Computed values

formula, space group, theory, remark, result
Au6In2SnSb, Pmm2, DFT (r2SCAN), -, average DOS within approximately ±0.2 eV of the Fermi level 0.376 states/eV per atom
NaCuBi2O2Se2, P-4m2, hybrid DFT (HSE06), doubtful, reciprocal of the direction-averaged inverse hole effective mass 0.675 m_e